Relaxed structures from a DFT study of the reaction O-Mg(C5H5)* + H2O2 → O-Mg(OOH)* + CpH (co-reactant's ligand exchange; following O-H* + MgCp2 → O-Mg(C5H5)* + CpH; the grafted Mg is bonded to one O and one OH of the surface) on α-cristobalite SiO2(101) with 4.9 single silanols per nm²

They can include metastable forms, forms that only their symmetry keeps from distorting, and reference structures, such as a clean host or a free molecule. Many lattices were held, and may come from another functional. Learned potentials proposed many of the starting structures, and made any amorphous part.

A slab (5 C, 20 H, 1 Mg, 64 O and 32 Si atoms), relaxed in r2SCAN+rVV10 with the first 40 atoms held:
122
Lattice="12.8567 0 0 -2.0524 12.6918 0 0 0 25" pbc="T T F"
H 7.08 2.814 6
H 3.353 5.987 6
H -0.375 9.16 6
H 8.755 12.333 6
H 1.73 0.184 6.474
H 10.859 3.357 6.474
H 7.132 6.53 6.474
H 3.405 9.703 6.474
O 5.86 1.102 7.332
O 2.133 4.275 7.332
O 11.262 7.448 7.332
O 7.535 10.621 7.332
Si 6.589 2.542 7.355
Si 2.862 5.715 7.355
Si -0.866 8.888 7.355
Si 8.264 12.061 7.355
Si 2.254 0.295 7.843
O 9.267 0.518 7.774
Si 11.383 3.467 7.843
O 5.539 3.691 7.774
Si 7.656 6.64 7.843
O 1.812 6.864 7.774
Si 3.929 9.813 7.843
O 10.941 10.037 7.774
O 0 2.816 7.898
O 9.129 5.989 7.898
O 5.402 9.162 7.898
O 1.675 12.335 7.898
Si 5.232 0.017 8.345
O 2.383 1.84 8.29
Si 1.505 3.19 8.345
O 11.512 5.013 8.29
Si 10.634 6.363 8.345
O 7.785 8.186 8.29
Si 6.907 9.536 8.345
O 4.058 11.358 8.29
O 7.806 2.577 8.414
O 4.078 5.75 8.414
O 0.351 8.923 8.414
O 9.481 12.096 8.414
Si 9.106 1.721 8.849
O 10.408 2.676 8.867
Si 5.377 4.89 8.855
O 6.68 5.847 8.866
Si 1.651 8.068 8.859
O 2.958 9.018 8.864
Si 10.781 11.238 8.854
O -0.776 12.196 8.865
O 5.274 0.672 9.811
O 1.526 3.826 9.828
O 10.648 7.002 9.825
O 6.904 10.169 9.833
O 5.181 4.299 10.347
O 8.917 1.146 10.351
O 1.453 7.528 10.37
O 10.583 10.665 10.352
Si 4.542 0.401 11.217
O 0.031 2.19 11.238
O 9.149 5.365 11.234
O 1.729 11.672 11.161
Si 0.846 3.592 11.269
Si 9.959 6.77 11.26
O 5.463 8.512 11.283
Si 6.244 9.928 11.282
O 3.522 1.616 11.512
O -0.149 4.82 11.596
O 8.955 7.993 11.587
O 5.224 11.142 11.626
Si 9.392 1.381 11.881
Si 5.626 4.498 11.894
Si 1.904 7.753 11.915
Si 11.072 10.881 11.885
O -0.317 10.279 12.129
O 10.848 0.76 12.163
O 9.498 2.947 12.249
O 7.109 3.913 12.156
O 3.368 7.117 12.166
O -1.683 12.453 12.25
O 5.722 6.065 12.265
O 2.035 9.308 12.323
O 5.708 0.455 12.351
Si 12.401 1.139 12.38
O 1.995 3.572 12.412
Si 8.651 4.319 12.376
O 11.11 6.774 12.397
Si 4.921 7.459 12.405
O 7.411 9.979 12.403
Si 1.223 10.725 12.409
Si 3.313 2.678 12.721
Si -0.407 5.935 12.746
Si 8.737 9.11 12.743
Si 4.989 12.329 12.692
O 8.325 0.598 12.828
O 4.58 3.683 12.826
O 0.841 6.956 12.846
O 10.008 10.104 12.834
O -0.217 1.816 13.845
O 8.892 4.998 13.839
O 1.54 11.491 13.764
O 5.156 8.102 13.88
H 3.203 0.887 14.048
O 3.014 1.843 14.087
H 0.69 1.757 14.179
H 9.804 4.963 14.163
O -0.758 5.2 14.159
H 6.073 8.124 14.189
O 8.384 8.386 14.16
O 4.639 11.667 14.18
H -0.361 4.337 14.324
H 8.771 7.519 14.329
H 5.366 11.263 14.672
Mg 2.851 11.025 15.052
H 3.181 8.14 15.922
C 3.067 9.12 16.364
H 0.856 9.344 16.554
H 5.184 9.775 16.637
C 1.846 9.753 16.707
C 4.126 9.995 16.726
C 2.146 11.022 17.261
C 3.558 11.173 17.276
H 1.427 11.742 17.629
H 4.102 12.022 17.668

A slab (5 C, 20 H, 1 Mg, 64 O and 32 Si atoms), relaxed in r2SCAN+rVV10 with the first 40 atoms held:
122
Lattice="12.8567 0 0 -2.0524 12.6918 0 0 0 27.5" pbc="T T F"
H 7.08 2.814 6
H 3.353 5.987 6
H -0.375 9.16 6
H 8.755 12.333 6
H 1.73 0.184 6.474
H 10.859 3.357 6.474
H 7.132 6.53 6.474
H 3.405 9.703 6.474
O 5.86 1.102 7.332
O 2.133 4.275 7.332
O 11.262 7.448 7.332
O 7.535 10.621 7.332
Si 6.589 2.542 7.355
Si 2.862 5.715 7.355
Si -0.866 8.888 7.355
Si 8.264 12.061 7.355
Si 2.254 0.295 7.843
O 9.267 0.518 7.773
Si 11.383 3.467 7.843
O 5.539 3.691 7.773
Si 7.656 6.64 7.843
O 1.812 6.864 7.773
Si 3.929 9.813 7.843
O 10.941 10.037 7.773
O 0 2.816 7.898
O 9.129 5.989 7.898
O 5.402 9.162 7.898
O 1.675 12.335 7.898
Si 5.232 0.017 8.345
O 2.383 1.84 8.29
Si 1.505 3.19 8.345
O 11.512 5.013 8.29
Si 10.634 6.363 8.345
O 7.785 8.186 8.29
Si 6.907 9.536 8.345
O 4.058 11.358 8.29
O 7.806 2.577 8.414
O 4.078 5.75 8.414
O 0.351 8.923 8.414
O 9.481 12.096 8.414
Si 9.105 1.721 8.85
O 10.408 2.675 8.866
Si 5.377 4.89 8.855
O 6.679 5.848 8.866
Si 1.651 8.068 8.859
O 2.959 9.018 8.865
Si 10.781 11.238 8.854
O -0.775 12.195 8.865
O 5.277 0.673 9.81
O 1.526 3.826 9.829
O 10.648 7.002 9.826
O 6.905 10.169 9.832
O 5.179 4.298 10.346
O 8.917 1.145 10.352
O 1.455 7.528 10.37
O 10.577 10.665 10.35
Si 4.544 0.402 11.215
O 0.032 2.192 11.242
O 9.153 5.365 11.241
O 1.729 11.674 11.152
Si 0.849 3.593 11.27
Si 9.963 6.771 11.263
O 5.466 8.512 11.283
Si 6.247 9.929 11.282
O 3.524 1.617 11.509
O -0.144 4.823 11.6
O 8.958 7.993 11.593
O 5.225 11.141 11.627
Si 9.391 1.38 11.882
Si 5.627 4.497 11.892
Si 1.908 7.756 11.914
Si 11.07 10.881 11.882
O -0.318 10.277 12.116
O 10.848 0.759 12.164
O 7.109 3.911 12.152
O 3.371 7.121 12.167
O -1.682 12.453 12.245
O 9.497 2.945 12.252
O 5.724 6.064 12.263
O 2.037 9.312 12.319
O 5.707 0.453 12.352
Si 12.401 1.138 12.381
O 1.999 3.574 12.411
Si 8.651 4.317 12.379
O 11.115 6.776 12.398
Si 4.925 7.459 12.404
O 7.413 9.98 12.404
Si 1.22 10.727 12.399
Si 3.316 2.677 12.72
Si 8.739 9.112 12.747
Si 4.988 12.327 12.693
O 8.324 0.596 12.83
O 4.583 3.682 12.827
Si -0.401 5.938 12.75
O 0.845 6.961 12.849
O 10.01 10.106 12.837
O -0.216 1.81 13.848
O 8.885 4.992 13.844
O 1.531 11.496 13.753
O 5.163 8.101 13.88
H 3.202 0.883 14.042
O 3.016 1.84 14.084
H 0.692 1.751 14.181
H 9.795 4.955 14.174
O -0.748 5.204 14.164
H 6.08 8.122 14.188
O 8.385 8.392 14.166
O 4.632 11.662 14.18
H -0.355 4.339 14.327
H 8.773 7.526 14.338
H 5.354 11.247 14.669
Mg 2.839 11.018 15.04
H 3.148 8.126 15.891
C 3.039 9.104 16.34
H 0.829 9.336 16.523
H 5.157 9.747 16.624
C 1.82 9.74 16.681
C 4.1 9.971 16.711
C 2.124 11.003 17.247
C 3.536 11.148 17.267
H 1.406 11.723 17.616
H 4.083 11.992 17.667

A slab (5 C, 22 H, 1 Mg, 66 O and 32 Si atoms), relaxed in r2SCAN+rVV10 with the first 40 atoms held:
126
Lattice="12.8567 0 0 -2.0524 12.6918 0 0 0 27.5" pbc="T T F"
H 7.08 2.814 6
H 3.353 5.987 6
H -0.375 9.16 6
H 8.755 12.333 6
H 1.73 0.184 6.474
H 10.859 3.357 6.474
H 7.132 6.53 6.474
H 3.405 9.703 6.474
O 5.86 1.102 7.332
O 2.133 4.275 7.332
O 11.262 7.448 7.332
O 7.535 10.621 7.332
Si 6.589 2.542 7.355
Si 2.862 5.715 7.355
Si -0.866 8.888 7.355
Si 8.264 12.061 7.355
Si 2.254 0.294 7.843
O 9.266 0.518 7.774
Si 11.383 3.467 7.843
O 5.539 3.691 7.774
Si 7.656 6.64 7.843
O 1.812 6.864 7.774
Si 3.929 9.813 7.843
O 10.942 10.037 7.774
O 0 2.816 7.898
O 9.129 5.989 7.898
O 5.402 9.162 7.898
O 1.675 12.335 7.898
Si 5.232 0.017 8.345
O 2.383 1.84 8.29
Si 1.505 3.19 8.345
O 11.512 5.013 8.29
Si 10.634 6.363 8.345
O 7.785 8.186 8.29
Si 6.907 9.536 8.345
O 4.058 11.358 8.29
O 7.806 2.577 8.414
O 4.078 5.75 8.414
O 0.351 8.923 8.414
O 9.48 12.096 8.414
Si 9.109 1.72 8.852
O 10.407 2.679 8.867
Si 5.377 4.894 8.859
O 6.682 5.848 8.866
Si 1.649 8.064 8.853
O 2.955 9.017 8.864
Si 10.78 11.236 8.857
O -0.777 12.196 8.863
O 5.222 0.656 9.835
O 1.51 3.855 9.808
O 10.65 7.007 9.823
O 6.953 10.177 9.821
O 1.45 7.465 10.339
O 8.937 1.147 10.358
O 5.192 4.349 10.374
O 10.58 10.655 10.35
O 0.066 2.195 11.244
Si 0.837 3.621 11.248
O 9.164 5.371 11.243
O 5.449 8.521 11.208
Si 6.254 9.926 11.24
O 1.67 11.716 11.244
Si 4.515 0.425 11.273
Si 9.964 6.782 11.259
O 5.235 11.149 11.536
O 3.561 1.67 11.649
O -0.197 4.823 11.57
O 8.948 7.997 11.58
Si 9.404 1.381 11.893
Si 5.642 4.562 11.918
Si 1.9 7.725 11.874
Si 11.066 10.871 11.886
O 3.374 7.108 12.144
O -0.34 10.238 12.141
O 10.87 0.794 12.196
O 7.114 3.961 12.193
O 2.033 9.286 12.207
O -1.682 12.445 12.232
O 9.481 2.948 12.262
O 2.012 3.688 12.349
O 5.751 6.132 12.309
O 5.712 0.414 12.397
Si 12.437 1.146 12.393
Si 8.668 4.334 12.393
O 11.111 6.797 12.4
Si 4.911 7.509 12.365
O 7.38 9.958 12.4
Si 1.205 10.676 12.44
Si -0.414 5.935 12.731
Si 8.722 9.109 12.74
Si 5.019 12.278 12.661
O 8.324 0.582 12.817
Si 3.293 2.801 12.795
O 0.851 6.936 12.829
O 9.979 10.115 12.832
O 4.61 3.762 12.875
O -0.136 1.819 13.848
O 5.135 8.274 13.804
O 1.518 11.294 13.848
O 8.927 5.012 13.854
H 0.793 1.812 14.14
O -0.762 5.198 14.145
H 6.041 8.214 14.146
H 4.902 10.525 14.071
O 4.7 11.477 14.088
O 2.878 2.188 14.212
H 9.846 4.984 14.161
O 8.366 8.369 14.15
H -0.347 4.343 14.316
H 8.735 7.489 14.293
H 5.651 2.078 14.765
H 3.491 1.706 14.885
Mg 2.856 12.059 14.903
O 5.776 1.272 15.29
H 3.181 9.376 15.667
O 4.406 1.005 15.834
C 2.891 10.082 16.441
H 0.674 9.693 16.564
C 1.53 10.227 16.954
H 4.787 11.031 16.98
C 3.716 10.933 17.107
C 1.536 11.139 17.947
H 5.018 0.061 18.019
C 2.92 11.662 18.141
H 0.68 11.481 18.513
H 3.306 11.447 19.148

A slab (5 C, 22 H, 1 Mg, 66 O and 32 Si atoms), relaxed in r2SCAN+rVV10 with the first 40 atoms held:
126
Lattice="12.8567 0 0 -2.0524 12.6918 0 0 0 27.5" pbc="T T F"
H 7.08 2.814 6
H 3.353 5.987 6
H -0.375 9.16 6
H 8.755 12.333 6
H 1.73 0.184 6.474
H 10.859 3.357 6.474
H 7.132 6.53 6.474
H 3.405 9.703 6.474
O 5.86 1.102 7.332
O 2.133 4.275 7.332
O 11.262 7.448 7.332
O 7.535 10.621 7.332
Si 6.589 2.542 7.355
Si 2.862 5.715 7.355
Si -0.866 8.888 7.355
Si 8.264 12.061 7.355
Si 2.254 0.294 7.843
O 9.266 0.518 7.774
Si 11.383 3.467 7.843
O 5.539 3.691 7.774
Si 7.656 6.64 7.843
O 1.812 6.864 7.774
Si 3.929 9.813 7.843
O 10.942 10.037 7.774
O 0 2.816 7.898
O 9.129 5.989 7.898
O 5.402 9.162 7.898
O 1.675 12.335 7.898
Si 5.232 0.017 8.345
O 2.383 1.84 8.29
Si 1.505 3.19 8.345
O 11.512 5.013 8.29
Si 10.634 6.363 8.345
O 7.785 8.186 8.29
Si 6.907 9.536 8.345
O 4.058 11.358 8.29
O 7.806 2.577 8.414
O 4.078 5.75 8.414
O 0.351 8.923 8.414
O 9.48 12.096 8.414
Si 9.101 1.718 8.854
O 10.408 2.671 8.868
Si 5.379 4.892 8.853
O 6.681 5.848 8.868
Si 1.652 8.07 8.864
O 2.96 9.017 8.863
Si 10.779 11.239 8.855
O -0.776 12.196 8.865
O 5.287 0.667 9.811
O 1.521 3.799 9.844
O 10.647 6.993 9.83
O 6.932 10.184 9.821
O 8.874 1.147 10.352
O 5.183 4.319 10.353
O 1.469 7.55 10.386
O 10.566 10.679 10.356
O 1.7 11.678 11.138
Si 4.545 0.389 11.209
O 5.462 8.506 11.212
Si 6.241 9.927 11.247
O -0.026 2.195 11.257
Si 0.834 3.57 11.284
O 9.178 5.335 11.253
Si 9.967 6.753 11.268
O 3.534 1.622 11.478
O -0.12 4.829 11.615
O 8.951 7.967 11.594
O 5.211 11.127 11.575
Si 9.329 1.342 11.894
Si 5.624 4.529 11.897
Si 1.9 7.8 11.936
Si 11.042 10.888 11.893
O 10.794 0.719 12.129
O -0.345 10.296 12.133
O 7.099 3.943 12.179
O 3.371 7.188 12.218
O 9.453 2.904 12.286
O 5.706 6.093 12.284
O 2.005 9.354 12.344
O -1.724 12.459 12.281
O 5.692 0.421 12.359
Si 12.33 1.129 12.38
O 1.973 3.501 12.439
Si 8.653 4.303 12.399
O 11.122 6.777 12.4
Si 4.936 7.506 12.386
O 7.391 9.957 12.386
Si 1.188 10.769 12.415
Si 3.336 2.666 12.695
Si 8.718 9.095 12.736
Si 4.95 12.254 12.707
O 8.277 0.544 12.841
O 4.568 3.712 12.82
Si -0.391 5.947 12.759
O 9.983 10.094 12.834
O 0.846 6.981 12.861
O 1.464 11.6 13.74
O 5.26 8.223 13.819
O 12.513 1.819 13.85
O 8.902 4.994 13.855
H 3.217 0.823 13.965
O 3.221 1.804 14.081
H 6.185 8.163 14.11
O 4.596 11.435 14.11
H 9.814 4.956 14.181
O -0.738 5.209 14.171
O 8.346 8.372 14.151
H 5.043 10.577 14.206
H 0.469 1.603 14.321
H -0.366 4.33 14.313
H 8.74 7.51 14.331
H 4.891 1.85 14.885
H 2.848 8.15 15.077
Mg 2.727 11.186 15.139
O 5.689 1.428 15.274
C 2.726 8.935 15.809
H 0.516 9.227 15.878
O 5.003 0.362 16.01
C 1.499 9.49 16.248
H 4.826 9.324 16.46
C 3.773 9.562 16.534
H 5.473 0.366 16.855
C 1.782 10.462 17.234
C 3.189 10.5 17.418
H 1.053 11.055 17.771
H 3.722 11.096 18.151

A slab (5 C, 22 H, 1 Mg, 66 O and 32 Si atoms), relaxed in r2SCAN+rVV10 with the first 40 atoms held:
126
Lattice="12.8567 0 0 -2.0524 12.6918 0 0 0 27.5" pbc="T T F"
H 7.08 2.814 6
H 3.353 5.987 6
H -0.375 9.16 6
H 8.755 12.333 6
H 1.73 0.184 6.474
H 10.859 3.357 6.474
H 7.132 6.53 6.474
H 3.405 9.703 6.474
O 5.86 1.102 7.332
O 2.133 4.275 7.332
O 11.262 7.448 7.332
O 7.535 10.621 7.332
Si 6.589 2.542 7.355
Si 2.862 5.715 7.355
Si -0.866 8.888 7.355
Si 8.264 12.061 7.355
Si 2.254 0.294 7.843
O 9.266 0.518 7.774
Si 11.383 3.467 7.843
O 5.539 3.691 7.774
Si 7.656 6.64 7.843
O 1.812 6.864 7.774
Si 3.929 9.813 7.843
O 10.942 10.037 7.774
O 0 2.816 7.898
O 9.129 5.989 7.898
O 5.402 9.162 7.898
O 1.675 12.335 7.898
Si 5.232 0.017 8.345
O 2.383 1.84 8.29
Si 1.505 3.19 8.345
O 11.512 5.013 8.29
Si 10.634 6.363 8.345
O 7.785 8.186 8.29
Si 6.907 9.536 8.345
O 4.058 11.358 8.29
O 7.806 2.577 8.414
O 4.078 5.75 8.414
O 0.351 8.923 8.414
O 9.48 12.096 8.414
Si 9.101 1.718 8.854
O 10.408 2.67 8.868
Si 5.379 4.892 8.853
O 6.681 5.848 8.868
Si 1.652 8.07 8.864
O 2.96 9.017 8.863
Si 10.779 11.239 8.855
O -0.776 12.196 8.865
O 5.289 0.667 9.811
O 1.521 3.797 9.845
O 10.647 6.993 9.83
O 6.932 10.184 9.821
O 8.873 1.147 10.351
O 5.183 4.32 10.353
O 1.468 7.55 10.386
O 10.566 10.68 10.356
O 1.702 11.676 11.135
Si 4.547 0.387 11.209
O 5.466 8.502 11.21
Si 6.243 9.924 11.248
O -0.025 2.193 11.259
Si 0.836 3.568 11.285
O 9.182 5.331 11.253
Si 9.969 6.75 11.268
O 3.535 1.62 11.477
O -0.117 4.827 11.617
O 8.951 7.964 11.595
O 5.21 11.122 11.578
Si 9.328 1.339 11.893
Si 5.625 4.527 11.897
Si 1.901 7.8 11.935
Si 11.043 10.887 11.893
O 10.794 0.715 12.124
O -0.344 10.294 12.13
O 7.101 3.942 12.176
O 3.372 7.188 12.216
O 9.453 2.9 12.288
O 5.707 6.09 12.287
O 2.006 9.354 12.344
O -1.723 12.457 12.284
O 5.693 0.419 12.358
Si 12.329 1.127 12.38
O 1.976 3.499 12.439
Si 8.655 4.3 12.398
O 11.125 6.776 12.399
Si 4.938 7.504 12.386
O 7.393 9.954 12.386
Si 1.188 10.769 12.412
Si 3.339 2.663 12.696
Si 8.72 9.093 12.737
Si 4.95 12.249 12.708
O 8.277 0.539 12.841
O 4.57 3.708 12.82
Si -0.389 5.947 12.76
O 9.985 10.092 12.834
O 0.848 6.981 12.861
O 1.463 11.603 13.736
O 5.26 8.224 13.817
O 12.508 1.816 13.851
O 8.904 4.991 13.854
H 3.219 0.818 13.963
O 3.225 1.799 14.08
H 6.183 8.16 14.112
O 4.593 11.431 14.111
H 9.815 4.952 14.181
O -0.736 5.21 14.172
O 8.351 8.37 14.153
H 5.038 10.571 14.205
H 0.449 1.579 14.336
H -0.36 4.335 14.319
H 8.743 7.507 14.331
H 4.881 1.836 14.887
H 2.867 8.143 15.052
Mg 2.719 11.18 15.139
O 5.68 1.42 15.282
C 2.721 8.922 15.787
H 0.508 9.191 15.809
O 4.998 0.352 16.015
C 1.479 9.461 16.202
H 4.803 9.326 16.488
C 3.746 9.553 16.54
H 5.442 0.379 16.873
C 1.73 10.428 17.202
C 3.132 10.478 17.419
H 0.983 11.009 17.729
H 3.641 11.072 18.169

A slab (5 C, 22 H, 1 Mg, 66 O and 32 Si atoms), relaxed in r2SCAN+rVV10 with the first 40 atoms held:
126
Lattice="12.8567 0 0 -2.0524 12.6918 0 0 0 27.5" pbc="T T F"
H 7.08 2.814 6
H 3.353 5.987 6
H -0.375 9.16 6
H 8.755 12.333 6
H 1.73 0.184 6.474
H 10.859 3.357 6.474
H 7.132 6.53 6.474
H 3.405 9.703 6.474
O 5.86 1.102 7.332
O 2.133 4.275 7.332
O 11.262 7.448 7.332
O 7.535 10.621 7.332
Si 6.589 2.542 7.355
Si 2.862 5.715 7.355
Si -0.866 8.888 7.355
Si 8.264 12.061 7.355
Si 2.254 0.295 7.843
O 9.267 0.518 7.773
Si 11.383 3.467 7.843
O 5.539 3.691 7.773
Si 7.656 6.64 7.843
O 1.812 6.864 7.773
Si 3.929 9.813 7.843
O 10.941 10.037 7.773
O 0 2.816 7.898
O 9.129 5.989 7.898
O 5.402 9.162 7.898
O 1.675 12.335 7.898
Si 5.232 0.017 8.345
O 2.383 1.84 8.29
Si 1.505 3.19 8.345
O 11.512 5.013 8.29
Si 10.634 6.363 8.345
O 7.785 8.186 8.29
Si 6.907 9.536 8.345
O 4.058 11.358 8.29
O 7.806 2.577 8.414
O 4.078 5.75 8.414
O 0.351 8.923 8.414
O 9.481 12.096 8.414
Si 9.1 1.718 8.849
O 10.408 2.669 8.869
Si 5.38 4.893 8.853
O 6.682 5.849 8.866
Si 1.651 8.069 8.862
O 2.959 9.016 8.863
Si 10.779 11.238 8.856
O -0.776 12.196 8.865
O 5.276 0.661 9.817
O 1.523 3.791 9.846
O 10.652 6.999 9.827
O 6.945 10.181 9.82
O 8.854 1.136 10.337
O 5.199 4.328 10.358
O 1.461 7.534 10.376
O 10.567 10.68 10.357
Si 4.558 0.386 11.231
O 9.234 5.304 11.246
O 5.486 8.49 11.204
Si 6.263 9.91 11.247
O 1.729 11.668 11.171
O 0.025 2.181 11.305
Si 0.868 3.567 11.302
Si 9.991 6.739 11.271
O 3.552 1.617 11.529
O -0.107 4.811 11.628
O 8.952 7.93 11.611
O 5.224 11.107 11.569
Si 9.354 1.312 11.863
Si 5.669 4.533 11.896
Si 1.922 7.77 11.919
Si 11.06 10.86 11.893
O 10.815 0.656 12.036
O -0.325 10.264 12.099
O 7.144 3.934 12.152
O 3.396 7.144 12.156
O 9.494 2.868 12.27
O 5.757 6.095 12.295
O 2.035 9.32 12.334
O -1.718 12.425 12.319
O 5.724 0.423 12.369
Si 12.333 1.096 12.372
O 2.026 3.534 12.437
Si 8.701 4.273 12.387
O 11.151 6.776 12.396
Si 4.949 7.49 12.371
O 7.41 9.94 12.388
Si 1.205 10.727 12.423
Si 3.381 2.695 12.724
Si 8.731 9.069 12.746
Si 4.981 12.241 12.689
O 8.315 0.52 12.831
O 4.621 3.725 12.829
Si -0.369 5.939 12.764
O 10.006 10.057 12.832
O 0.882 6.954 12.859
O 12.478 1.829 13.823
O 8.95 4.945 13.85
O 5.211 8.226 13.808
O 1.445 11.517 13.771
H 3.021 0.936 14.031
O 3.288 1.871 14.134
O 4.62 11.46 14.107
H 9.865 4.926 14.168
O -0.732 5.219 14.181
H 6.108 8.134 14.166
O 8.358 8.37 14.171
H 5.041 10.593 14.224
H -0.267 4.402 14.394
H 8.779 7.53 14.384
H 12.392 1.288 14.612
H 4.596 1.444 15.215
Mg 2.754 11.455 15.158
H 3.523 8.948 15.578
O 5.121 0.804 15.761
C 3.207 9.628 16.365
O 3.984 0.151 16.462
H 1.054 9.104 16.639
C 1.921 9.661 16.972
H 5.12 10.641 16.959
C 4.059 10.489 17.119
H 2.382 12.459 17.276
C 1.989 10.495 18.097
C 3.304 11.015 18.189
H 1.173 10.714 18.774
H 3.688 11.653 18.976

A slab (5 C, 22 H, 1 Mg, 66 O and 32 Si atoms), relaxed in r2SCAN+rVV10 with the first 40 atoms held:
126
Lattice="12.8567 0 0 -2.0524 12.6918 0 0 0 27.5" pbc="T T F"
H 7.08 2.814 6
H 3.353 5.987 6
H -0.375 9.16 6
H 8.755 12.333 6
H 1.73 0.184 6.474
H 10.859 3.357 6.474
H 7.132 6.53 6.474
H 3.405 9.703 6.474
O 5.86 1.102 7.332
O 2.133 4.275 7.332
O 11.262 7.448 7.332
O 7.535 10.621 7.332
Si 6.589 2.542 7.355
Si 2.862 5.715 7.355
Si -0.866 8.888 7.355
Si 8.264 12.061 7.355
Si 2.254 0.295 7.843
O 9.267 0.518 7.773
Si 11.383 3.467 7.843
O 5.539 3.691 7.773
Si 7.656 6.64 7.843
O 1.812 6.864 7.773
Si 3.929 9.813 7.843
O 10.941 10.037 7.773
O 0 2.816 7.898
O 9.129 5.989 7.898
O 5.402 9.162 7.898
O 1.675 12.335 7.898
Si 5.232 0.017 8.345
O 2.383 1.84 8.29
Si 1.505 3.19 8.345
O 11.512 5.013 8.29
Si 10.634 6.363 8.345
O 7.785 8.186 8.29
Si 6.907 9.536 8.345
O 4.058 11.358 8.29
O 7.806 2.577 8.414
O 4.078 5.75 8.414
O 0.351 8.923 8.414
O 9.481 12.096 8.414
Si 9.102 1.719 8.85
O 10.407 2.672 8.866
Si 5.377 4.891 8.857
O 6.681 5.845 8.867
Si 1.652 8.07 8.866
O 2.961 9.016 8.862
Si 10.779 11.239 8.854
O -0.776 12.195 8.864
O 5.301 0.671 9.81
O 1.52 3.815 9.834
O 10.638 6.988 9.832
O 6.93 10.169 9.825
O 8.882 1.139 10.344
O 5.175 4.319 10.359
O 1.463 7.563 10.391
O 10.567 10.678 10.353
O 1.749 11.655 11.126
Si 4.558 0.382 11.204
O -0.011 2.198 11.24
O 5.484 8.474 11.233
Si 0.829 3.585 11.27
O 9.156 5.341 11.258
Si 9.956 6.755 11.272
Si 6.248 9.902 11.255
O 3.527 1.598 11.471
O -0.133 4.834 11.606
O 8.948 7.975 11.6
O 5.203 11.102 11.563
Si 9.347 1.343 11.881
Si 5.61 4.501 11.911
Si 1.894 7.804 11.943
Si 11.052 10.892 11.887
O 10.814 0.729 12.12
O -0.331 10.307 12.113
O 7.091 3.92 12.178
O 3.364 7.183 12.205
O 9.453 2.905 12.27
O 5.677 6.058 12.324
O -1.707 12.466 12.265
O 5.72 0.442 12.357
Si 12.351 1.138 12.37
O 1.981 3.528 12.413
Si 8.643 4.298 12.399
O 11.112 6.774 12.402
Si 4.927 7.486 12.408
O 2.004 9.354 12.37
O 7.396 9.963 12.392
Si 1.2 10.775 12.412
Si 3.304 2.642 12.687
Si 8.726 9.104 12.746
Si 4.976 12.236 12.684
O 8.297 0.529 12.818
O 4.573 3.642 12.826
Si -0.4 5.945 12.759
O 9.994 10.102 12.831
O 0.837 6.978 12.858
O 1.459 11.661 13.708
O 12.546 1.832 13.835
O 5.228 8.211 13.838
H 3.107 0.75 13.851
O 8.884 4.973 13.86
O 3.072 1.731 14.031
H 5.862 1.602 14.084
O 4.596 11.472 14.1
H 9.788 4.929 14.203
O -0.745 5.2 14.166
H 6.138 8.14 14.165
O 8.362 8.392 14.166
H 0.527 1.652 14.278
H -0.372 4.323 14.315
H 5.012 10.61 14.266
H 8.786 7.552 14.375
O 6.092 1.598 15.033
H 2.694 8.316 15.219
Mg 2.753 11.41 15.152
H 4.238 1.343 15.4
O 5.024 0.79 15.601
C 2.653 9.155 15.901
H 0.473 9.586 16.042
C 1.485 9.813 16.348
H 4.802 9.464 16.431
C 3.768 9.769 16.532
C 1.874 10.845 17.239
C 3.289 10.813 17.357
H 1.206 11.516 17.764
H 3.89 11.47 17.971
